First-principles data

When B_N–B_N in h-boron nitride (space group P6₃/mmc, No. 194) (at the measured lattice, charge 0, atom: B with 2 N at 1.45 to 1.48 Å and 1 B at 1.76 Å, bonded to the defect's own B) is calculated with DFT (r2SCAN), the ground-state partial charge on boron from Bader analysis is 1.61 e and the change in B Bader charge relative to the perfect crystal is -0.61 e.
When an extra B atom in amorphous WSi2 (relaxed from the largest voids, mean over sites) is calculated with DFT (r2SCAN) (remark: a learned potential made the glass), the Q_B(B) at the TS of the lowest-E_a hop is -1.51 e, the V_Bader(B) at the lowest-barrier saddle point is 12.2 Å³, the B magmom at the transition state of the easiest hop is 0 μ_B and the closest-atom distance from B at the transition state of the lowest-barrier diffusion hop is 2.01 Å.